Simulation summary

## Bi1 Ca1 Pt2 Sb1 (P21/m)
r²SCAN results
average nearest-neighbor distance around Ca (CN = 17): 3.604 angstrom